hcp cobalt metal [P6$_3$/mmc]; r²SCAN; density 9.21 g/cm³; energy above competing phases 34 meV/atom; cohesive energy 4.70 eV/atom; states at Fermi level 0.79 per eV per atom; vs measured: density 8.9 g/cm³ (α, hexagonal), cohesive energy 4.44 eV per atom (sublimation energy)